DFT results

Crystal; Case; Method; Remark; Result
hydroxylated monoclinic ZrO2(-111), with 4.5 bridging OH per nm², carrying the product of Ru(C6H6)(chd) → Ru(C6H6)* + chd; reaction Ru(C6H6)* + H2 → RuH(C6H6·H)*, 1.33 nm² cell; HSE06-D3(BJ)//r2SCAN+rVV10; "not checked against measurements; a lower path may exist"; "reaction barrier from the adsorbed state 0.46 eV; apparent activation energy relative to the separated reactants 0.27 eV"
clean W(110); "reaction C6H6N* + H2 → aniline + H* at a full inhibitor layer of aniline (bound by aniline → C6H6N* + ½ H2; 2.7 per nm²), 1.48 nm² slab cell, gas phase at 10 Pa"; transition-state theory on optB88-vdW//r2SCAN+rVV10; r2SCAN+rVV10 missed its lab check on layers' densities and losses; "Arrhenius activation energy of the surface reaction starting from the adsorbed state at 250 °C 0.86 eV; lg(k/s⁻¹) for the reaction starting from the adsorbed state, 250 °C 2.6; log10(k_rev/s⁻¹) at 250 °C 5.2; −kB d ln k_des/d(1/T) of the gaseous product at 250 °C 1.94 eV; log10 of the desorption rate constant of the gaseous product in s⁻¹ at 250 °C 0.7; log10 of the reaction probability per impingement at T = 250 °C -14.5"
a-SiO2 slab with 4.1 surface OH per nm²; "reaction Mo(MeCp)(CO)2(NO) → Mo(MeCp)(CO)(NO)* + CO (Mo(MeCp)(CO)2(NO) = dicarbonyl(methylcyclopentadienyl)(nitrosyl)molybdenum) at a full inhibitor layer of bis(dimethylamino)dimethylsilane (bound by SiMe2(NMe2)2 + H* → SiC4H12N* + C2H7N; 2.1 per nm²), less one molecule per cell,, surface cell area 1.45 nm²"; optB88-vdW//r2SCAN+rVV10; "not checked against measurements; one patch of a glass that a learned potential made; the reference layer relaxed to a lower form; the slab has a lower form"; "apparent activation energy relative to the separated reactants 1.05 eV; reaction barrier from the adsorbed state 2.07 eV; ΔETS = ETS(with inhibitor) − ETS(without inhibitor), best site on each surface 0.37 eV; ΔEr for forming the adsorbed products from the non-interacting reactants 1.01 eV; reaction energy between isolated reactants and isolated products 1.05 eV"
non-crystalline RuO2 skin on Ru(0001) carrying 3.8 OH groups per nm² (native oxide of ruthenium, modelled); reaction O-H* + Mo(NtBu)2(NMe2)2 → O-Mo(NtBu)2(NMe2)* + HNMe2 (Mo(NtBu)2(NMe2)2 = bis(tert-butylimido)bis(dimethylamido)molybdenum), 1.57 nm² slab cell, gas phase at 10 Pa; transition-state theory on r2SCAN+rVV10; "this method missed its lab check on sticking probabilities; a lower path may exist; one patch of a glass that a learned potential made"; "log10(k_rev/s⁻¹) at 250 °C 10.2; log10 of the reaction probability per impingement at T = 250 °C 0.0"
hexagonal-phase La2O3(0001) hydroxylated to 10.0 OH groups/nm²; reaction O-H* + Ru(EtCp)2 → O-Ru(EtCp)* + EtCpH (Ru(EtCp)2 = bis(ethylcyclopentadienyl)ruthenium), 1.20 nm² slab cell, gas phase at 10 Pa; transition-state theory on optB88-vdW//r2SCAN+rVV10; "not checked against measurements; the slab has a lower form; the surface has many forms, and lower ones may exist"; "−kB d ln k_des/d(1/T) of the gaseous product at 250 °C 0.70 eV; log10 of the desorption rate constant of the gaseous product in s⁻¹ at 250 °C 12.3"
clean Ru(0001); "reaction CoCp2 → C10H9Co* + H* (by C-H scission; CoCp2 = bis(cyclopentadienyl)cobalt) at a full inhibitor layer of (dimethylamino)trimethylsilane (bound by SiMe3(NMe2) → SiC5H14N* + ½ H2; 1.9 per nm²), less one molecule per cell,, 1.57 nm² slab cell, gas phase at 10 Pa"; transition-state theory on r2SCAN+rVV10; "not checked against measurements; an unconfirmed saddle; assumes that the H is carried off; with estimated vibrations"; "log₁₀ of the net reaction rate per surface site (s⁻¹) at 150 °C, side reactions ignored 4.3; log₁₀ of the net reaction rate per surface site (s⁻¹) at 250 °C, side reactions ignored 4.2; log₁₀ of the net reaction rate per surface site (s⁻¹) at 350 °C, side reactions ignored 4.2"
wurtzite CoO(0001) with 5.7 bridging OH per nm² (a model of cobalt's native oxide); "reaction C4H12NSi* + H2 → C4H13NSi + H* at a full inhibitor layer of bis(dimethylamino)dimethylsilane (bound by SiMe2(NMe2)2 + H* → SiC4H12N* + C2H7N; 2.8 per nm²), 1.40 nm² cell, gas at 10 Pa"; transition-state theory on r2SCAN+rVV10; "this method missed its lab check on layers' densities and losses; a higher saddle may lie on the way; with estimated vibrations"; "log₁₀ of the net reaction rate per surface site (s⁻¹) at 150 °C, side reactions ignored -24.6; log₁₀ of the net reaction rate per surface site (s⁻¹) at 250 °C, side reactions ignored -19.4; log₁₀ of the net reaction rate per surface site (s⁻¹) at 350 °C, side reactions ignored -15.8; log₁₀ of the net reaction rate per surface site (s⁻¹) at 450 °C, side reactions ignored -13.2"
a-HfO2 slab with 6.7 surface OH per nm²; "reaction C4H11O3Si* + H2O → Si(nBu)(OH)3 + OH* at a full inhibitor layer of butyltrihydroxysilane (bound by Si(nBu)(OH)3 + OH* → SiC4H11O3* + H2O; 4.2 per nm²), 1.19 nm² slab cell, gas phase at 10 Pa"; transition-state theory on rev-vdW-DF2//r2SCAN+rVV10; "r2SCAN+rVV10 missed its lab check on layers' densities and losses; a higher saddle may lie on the way; a lower path may exist; one patch of a glass that a learned potential made; the loss may only thin the layer; the reference surface relaxed to a lower form"; "log₁₀ of the net reaction rate per surface site (s⁻¹) at 150 °C, side reactions ignored -3.1; log₁₀ of the net reaction rate per surface site (s⁻¹) at 250 °C, side reactions ignored -1.7; log₁₀ of the net reaction rate per surface site (s⁻¹) at 350 °C, side reactions ignored -1.3; log₁₀ of the net reaction rate per surface site (s⁻¹) at 450 °C, side reactions ignored -1.0"
O-terminated TiN(111) with 1 ML O on the sites of the next N layer and H on 1/3 of the O atoms; "bis(ethylcyclopentadienyl)ruthenium adsorbed on a full inhibitor layer of 3-hexyne (bound by hexyne + H* → C6H11*; 3.1 per nm²), surface cell area 1.62 nm²"; optB88-vdW//r2SCAN+rVV10; not checked against measurements; molecular adsorption energy (negative if bound) -0.82 eV
a-Si3N4 with 4.3 NH2/nm² and 4.3 NH/nm²; "reaction N-H* + Ru(EtCp)2 → N-Ru(EtCp)* + EtCpH (Ru(EtCp)2 = bis(ethylcyclopentadienyl)ruthenium) at a full inhibitor layer of octylphosphonic acid (bound by OctPO3H2 + NH2* → PC8H18O3* + NH3; 4.3 per nm²), 1.16 nm² slab cell, gas phase at 10 Pa"; transition-state theory on r2SCAN+rVV10; "not checked against measurements; from a constrained structure, not a true saddle; its edge-sharing tetrahedra may be unusually reactive; one patch of a glass that a learned potential made; other bonds change too; the final products' energy is unknown; the slab has a lower form; with estimated vibrations"; "log₁₀ of the net reaction rate per surface site (s⁻¹) at 150 °C, side reactions ignored -89.8; log₁₀ of the net reaction rate per surface site (s⁻¹) at 250 °C, side reactions ignored -72.9; log₁₀ of the net reaction rate per surface site (s⁻¹) at 350 °C, side reactions ignored -61.4"
amorphous WO3 with 4.1 OH per nm² (a model of tungsten's native oxide), carrying the product of Mo(PhEt)2 → Mo(PhEt)* + PhEt; reaction Mo(PhEt)* + H2 → MoH(PhEt)* + H* (with that H on an atom that held the fragment), 1.46 nm² slab cell, gas phase at 10 Pa; transition-state theory on rev-vdW-DF2//r2SCAN+rVV10; "not checked against measurements; a higher saddle may lie on the way; a lower path may exist; a spin crossing wasn't calculated; one patch of a glass that a learned potential made; the precursor's own reaction is doubtful; with estimated vibrations"; lg(k/s⁻¹) for the reaction starting from the adsorbed state, 250 °C 5.0
AlN(0001), with NH2 on three in four of the top Al atoms and NH3 on the rest, carrying the product of N-H* + Ru(EtCp)(NC4H4) → N-Ru(EtCp)* + pyrrole; reaction Ru(EtCp)* + H2 → RuH* + EtCpH, 1.00 nm² slab cell, gas phase at 10 Pa; transition-state theory on HSE06-D3(BJ)//r2SCAN+rVV10; "not checked against measurements; a higher saddle may lie on the way; the polar slab has an unscreened field; the precursor's own reaction is doubtful; with estimated vibrations"; lg(k/s⁻¹) for the reaction starting from the adsorbed state, 250 °C -2.2
clean Cu(111); "reaction Ru(tmm)(CO)3 → Ru(tmm)(CO)2* + CO* (Ru(tmm)(CO)3 = tricarbonyl(trimethylenemethane)ruthenium) at a full inhibitor layer of octylphosphonic acid (bound by OctPO3H2 → PC8H18O3* + ½ H2; 5.4 per nm²), less one molecule per cell,, 1.48 nm² slab cell, gas phase at 10 Pa"; transition-state theory on rev-vdW-DF2//r2SCAN+rVV10; "not checked against measurements; a structure isn't fully relaxed; a surface atom is drawn up, over an unknown barrier; from a constrained structure, not a true saddle; the inhibitors move aside, over an unknown barrier; the reference layer relaxed to a lower form; with estimated vibrations"; lg(k/s⁻¹) for the reaction starting from the adsorbed state, 250 °C -25.3
(2×1)-O/Mo(110) with 1/2 ML of O at 3-fold sites; "reaction MoCl5 → MoCl4* + Cl* at a full inhibitor layer of butanethiol (bound by BuSH → C4H9S* + ½ H2; 5.0 per nm²), 1.82 nm² slab cell, gas phase at 10 Pa"; transition-state theory on r2SCAN+rVV10; "not checked against measurements; each molecule is taken to wait as the bound ion; from a constrained structure, not a true saddle; includes a rearrangement of the surface; the adsorbed precursor is ionized, so this holds only at about one per cell; the product can fall back, so it assumes a further step that takes 1 s; with estimated vibrations"; "log₁₀ of the net reaction rate per surface site (s⁻¹) at 250 °C, side reactions ignored -12.4; log₁₀ of the net reaction rate per surface site (s⁻¹) at 400 °C, side reactions ignored -8.7; log₁₀ of the net reaction rate per surface site (s⁻¹) at 550 °C, side reactions ignored -9.3"
a-Si2N2O with NH2, OH and NH surface densities of 1.7, 3.4 and 3.4 nm⁻²; reaction N-H* + Hf(MeCp)2Me(OMe) → N-Hf(MeCp)2Me* + MeOH (Hf(MeCp)2Me(OMe) = methoxo(methyl)bis(methylcyclopentadienyl)hafnium), surface cell area 1.18 nm²; ωB97M-V//r2SCAN+rVV10; "r2SCAN+rVV10 missed its lab check on barriers; its edge-sharing tetrahedra may be unusually reactive; one patch of a glass that a learned potential made; the slab has a lower form"; "reaction barrier from the adsorbed state 1.41 eV; apparent activation energy relative to the separated reactants 0.15 eV"
clean Mo(110) versus OH-terminated GaN(0001) with one quarter of the top Ga atoms carrying H2O instead; initial uptake of Mo(CO)6 with no inhibitor, p_precursor = 10 Pa; transition-state theory on rev-vdW-DF2//r2SCAN+rVV10 (no better than guessing on published processes); "this method missed its lab check on sticking probabilities; first steps on ideal surfaces, not a film's selectivity; the slab has a lower form; this approach missed its lab check on selectivity; uptake on Mo(110) may be too high"; "log10 of the uptake selectivity for Mo(110) over GaN (ratio of rates) at 150 °C 18.3; log10 of the uptake selectivity for Mo(110) over GaN (ratio of rates) at 250 °C 15.5; log10 of the uptake selectivity for Mo(110) over GaN (ratio of rates) at 350 °C 13.6"